{"formula": "(101) surface of α-cristobalite SiO2 with 4.9 Q³ silanols/nm²", "case": "band of the O-H stretch of weakly hydrogen-bonded OH bonded to Hf and Si (one mode per cell) at the reacting site after the step O-HfI3* + NH3 → O-HfI2(NH2)* + HI (earlier: HfI4 binds at O-H and loses I as HI), simulation cell of 1.6 nm²", "xc": "rev-vdW-DF2", "remark": "the product may have lower forms", "⟨d⟩ of the stretching bonds [angstrom]": 0.982}